{"formula": "amorphous InGaZnO4 of low density (5.53 g/cm³)", "case": "O atom (bonded to 1 In, 2 Ga and 1 Zn at 1.87 to 2.59 Å), defect-free, quenched sample 8", "xc": "LAK on r²SCAN geometries", "remark": "such values missed their lab check; a learned potential made the glass", "quadrupole coupling C_Q of ¹⁷O [MHz]": 3.81}